DFT results

According to DFT-HSE06, C on the O site in hexagonal lanthanum oxide (net spin 1 μB at charge +5 and 0 μB at charge +4, in a metastable form at charge +5) (remark: it has rearranged away from the named sites; one charge is never the lowest (negative U); an unsure charge correction; such energies were too low in their lab check) has an Eem^vert (e⁻ capture, initial q = +5) of 3.08 eV.
According to DD-r2SCAN, P on the O site in monoclinic gallium oxide (on the O site with 4 Ga neighbours at a mean 2.01 Å, net spin 1 μB at charge +4 and 0 μB at charge +3) (remark: it has rearranged away from the named sites; one charge is never the lowest (negative U); the same atoms are lower as another defect; an unsure charge correction; the host also self-traps holes; such values missed their lab check) has a vertical emission energy for radiative hole capture at charge state +3 of 0.91 eV and a vertical photoionization energy for hole emission from charge state +4 of 4.28 eV.
At the DFT-HSE06 level, the complex formed by Ti on the Al site and a H interstitial in wurtzite aluminum nitride (net spin 0 μB at charge +2 and 1 μB at charge +1, in a metastable form at charge +2) (remark: one charge is never the lowest (negative U); the pair isn't bound at some charges; such energies were too low in their lab check) shows an Eem^vert (e⁻ capture, initial q = +2) of 2.15 eV, a vertical photoionisation energy for electron release from charge state +1 of 3.97 eV, a vertical emission energy for radiative hole capture at charge state +1 of 1.62 eV and a vertical photoionization energy for hole emission from charge state +2 of 3.44 eV.
At the HISS level, the complex formed by Bi at a substitutional site and Te at a substitutional site in diamond cubic silicon (net spin 0 μB at charge +3 and 1 μB at charge +2) (remark: one charge is never the lowest (negative U); the pair isn't bound at some charges; such values missed their lab check) shows an Eem^vert (e⁻ capture, initial q = +3) of 0.95 eV, a vertical photoionisation energy for electron release from charge state +2 of 1.34 eV, a vertical emission energy for radiative hole capture at charge state +2 of 0.08 eV and a vertical photoionization energy for hole emission from charge state +3 of 0.47 eV.
At the DFT-HSE06 level, a vacancy of O next to a vacancy of O in α-quartz SiO2 in P3221 (net spin 1 μB at charge +1 and 0 μB at charge 0, in a metastable form at charge +1) (remark: one charge is never the lowest (negative U); such energies were too low in their lab check) shows an Eem^vert (e⁻ capture, initial q = +1) of 4.00 eV, a vertical photoionisation energy for electron release from charge state 0 of 7.74 eV, a vertical emission energy for radiative hole capture at charge state 0 of 0.09 eV and a vertical photoionization energy for hole emission from charge state +1 of 3.82 eV.
According to HISS, Sn on In's site next to a vacancy of In in bixbyite In2O3 in Ia-3 (on the In site with 6 O neighbours at a mean 2.18 Å and the In site with 6 O neighbours at a mean 2.19 Å, net spin 1 μB at charge +1 and 0 μB at charge 0) (remark: one charge is never the lowest (negative U); the host also self-traps holes; such values missed their lab check) has a vertical emission energy for radiative hole capture at charge state 0 of 0.78 eV.
At the HISS level, the complex formed by In on the Ga site and a Ga vacancy in α-gallium nitride (net spin 2 μB at charge +1 and 3 μB at charge 0) (remark: the same atoms are lower as another defect; may be a broken-symmetry spin state; the spin is unsure; such values missed their lab check) shows an Eem^vert (e⁻ capture, initial q = +1) of 2.25 eV, a vertical photoionisation energy for electron release from charge state 0 of 3.51 eV, a vertical emission energy for radiative hole capture at charge state 0 of 0.55 eV and a vertical photoionization energy for hole emission from charge state +1 of 1.81 eV.
According to DFT-HSE06, Sn on Hf's site in HfSiO4 in I41/amd (net spin 1 μB at charge +1 and 0 μB at charge 0) (remark: such energies were too low in their lab check) has an Eem^vert (e⁻ capture, initial q = +1) of 5.57 eV and a vertical photoionization energy for hole emission from charge state +1 of 1.68 eV.
At the DFT-HSE06 level, the complex formed by C on the O site and an O vacancy in monoclinic hafnium oxide in P2_1/c, #14 (on the O site with 4 Hf neighbours at a mean 2.20 Å and the O site with 3 Hf neighbours at a mean 2.08 Å, net spin 1 μB at charge -1 and 0 μB at charge -2, in a metastable form at charge -2) (remark: the host also self-traps holes; such energies were too low in their lab check) shows a vertical emission energy for radiative hole capture at charge state -2 of 3.98 eV.
At the HISS level, Mn on Ti's site in anatase TiO2 in I41/amd (net spin 3 μB at charge 0 and 4 μB at charge -1) (remark: the host also self-traps holes; such values missed their lab check) shows a vertical emission energy for radiative hole capture at charge state -1 of 1.24 eV and a vertical photoionization energy for hole emission from charge state 0 of 3.77 eV.
At the HISS level, As on the O site in zincite (zinc oxide) (net spin 2 μB at charge +1 and 1 μB at charge 0) (remark: such values missed their lab check) shows an Eem^vert (e⁻ capture, initial q = +1) of 0.88 eV, a vertical photoionisation energy for electron release from charge state 0 of 2.38 eV, a vertical emission energy for radiative hole capture at charge state 0 of 1.08 eV and a vertical photoionization energy for hole emission from charge state +1 of 2.59 eV.
At the DFT-HSE06 level, the complex formed by N on the O site and Si on the Ga site in IGZO in P2/m, #10 (with its cations ordered, on the O site with 2 Ga + 2 Zn neighbours at a mean 2.03 Å, net spin 1 μB at charge +1 and 0 μB at charge 0) (remark: such energies were too low in their lab check) shows an Eem^vert (e⁻ capture, initial q = +1) of 0.24 eV, a vertical photoionisation energy for electron release from charge state 0 of 2.62 eV, a vertical emission energy for radiative hole capture at charge state 0 of 0.40 eV and a vertical photoionization energy for hole emission from charge state +1 of 2.78 eV.
At the DD-r2SCAN level, the complex formed by an O interstitial and an O interstitial in β-silicon nitride (net spin 1 μB at charge -1 and 0 μB at charge -2) (remark: such values missed their lab check) shows an Eem^vert (e⁻ capture, initial q = -1) of 2.22 eV, a vertical photoionisation energy for electron release from charge state -2 of 5.48 eV, a vertical emission energy for radiative hole capture at charge state -2 of 1.47 eV and a vertical photoionization energy for hole emission from charge state -1 of 4.73 eV.
According to DD-r2SCAN, Ni on Zr's site in monoclinic ZrO2 in P21/c (net spin 1 μB at charge -1 and 2 μB at charge -2) (remark: such values missed their lab check) has an Eem^vert (e⁻ capture, initial q = -1) of 3.20 eV and a vertical photoionisation energy for electron release from charge state -2 of 5.44 eV.
According to HISS, Mn on the Si site in 3C-silicon carbide (net spin 3 μB at charge 0 and 4 μB at charge -1) (remark: such values missed their lab check) has an Eem^vert (e⁻ capture, initial q = 0) of 0.67 eV, a vertical photoionisation energy for electron release from charge state -1 of 1.35 eV, a vertical emission energy for radiative hole capture at charge state -1 of 1.41 eV and a vertical photoionization energy for hole emission from charge state 0 of 2.09 eV.
At the DD-r2SCAN level, C on the O site in HZO in Pc, #7 (on the O site with 2 Hf + 2 Zr neighbours at a mean 2.19 Å, net spin 0 μB at charge +2 and 1 μB at charge +1, in a metastable form at charge +1) (remark: it has rearranged away from the named sites; one charge is never the lowest (negative U); the host also self-traps holes; such values missed their lab check) shows a vertical emission energy for radiative hole capture at charge state +1 of 3.62 eV and a vertical photoionization energy for hole emission from charge state +2 of 5.81 eV.
At the DFT-HSE06 level, Sb on the Y site in bixbyite yttrium oxide (on the Y site with 6 O neighbours at a mean 2.28 Å, net spin 0 μB at charge 0 and 1 μB at charge -1, in a metastable form at charge -1) (remark: one charge is never the lowest (negative U); the host also self-traps holes; such energies were too low in their lab check) shows a vertical emission energy for radiative hole capture at charge state -1 of 3.03 eV.
At the DFT-HSE06 level, the complex formed by S at a substitutional site and a lattice vacancy in diamond (carbon) (net spin 0 μB at charge 0 and 1 μB at charge -1) (remark: such energies were too low in their lab check) shows an Eem^vert (e⁻ capture, initial q = 0) of 1.44 eV, a vertical photoionisation energy for electron release from charge state -1 of 1.86 eV, a vertical emission energy for radiative hole capture at charge state -1 of 3.43 eV and a vertical photoionization energy for hole emission from charge state 0 of 3.86 eV.
According to DD-r2SCAN, Hg on the Al site in alpha-alumina in R-3c, #167 (net spin 0 μB at charge -1 and 1 μB at charge -2) (remark: such values missed their lab check) has an Eem^vert (e⁻ capture, initial q = -1) of 0.22 eV, a vertical photoionisation energy for electron release from charge state -2 of 3.10 eV, a vertical emission energy for radiative hole capture at charge state -2 of 7.05 eV and a vertical photoionization energy for hole emission from charge state -1 of 9.93 eV.
According to DFT-HSE06, the complex formed by P on the Si site and a Si vacancy in zincblende SiGe (an ordered alloy, net spin 1 μB at charge 0 and 2 μB at charge -1) (remark: the spin is unsure; the same atoms are lower as another defect; such energies were too low in their lab check) has an Eem^vert (e⁻ capture, initial q = 0) of 0.46 eV, a vertical photoionisation energy for electron release from charge state -1 of 0.71 eV, a vertical emission energy for radiative hole capture at charge state -1 of 0.38 eV and a vertical photoionization energy for hole emission from charge state 0 of 0.63 eV.
At the DD-r2SCAN level, Pd on the Cd site in sphalerite-type cadmium telluride (net spin 3 μB at charge +1 and 2 μB at charge 0) (remark: such values missed their lab check) shows an Eem^vert (e⁻ capture, initial q = +1) of 1.31 eV, a vertical photoionisation energy for electron release from charge state 0 of 1.73 eV, a vertical emission energy for radiative hole capture at charge state 0 of 0.06 eV and a vertical photoionization energy for hole emission from charge state +1 of 0.49 eV.